First-principles data

At the DFT-r2SCAN level, a (11-20)-oriented AlBN2 surface in No. 156 (5.7 Å film) shows an electron affinity of 2.5 eV.
At the DFT-PBE level, a slab model of the (10-10) surface of indium mononitride (InN) (about 12 Å thick) shows an electron affinity of 4.9 eV.
According to DFT (LDA), a (100)-oriented t-hafnium(IV) oxide surface (8.8 Å film) has an electron affinity of 2.1 eV. Measurements on HfO2 (phase not stated) find an electron affinity of 2.5 eV.
According to PW91, an ultrathin sheet of HfZrPtS6 has an electron affinity of 5.0 eV.
According to HSE06@PBE, a (001)-oriented tetragonal barium tungsten oxide surface (6.5 Å film) has an electron affinity of 1.7 eV.
At the PBE+rVV10L level, an ultrathin sheet of WSSe in No. 160 (3 layers) (remark: doubtful) shows an electron affinity of 3.3 eV.
At the DFT-PBE level, the (010) surface of K2Au2GeSe4 in Fddd (7.0 Å film) shows an electron affinity of 3.3 eV.
At the r2SCAN+rVV10 level, the (110) surface plane of rutile (titanium(IV) oxide) (13.0 Å film) shows an electron affinity of 5.3 eV. In experiments on TiO2 (rutile, P42/mnm), the electron affinity is 4 eV.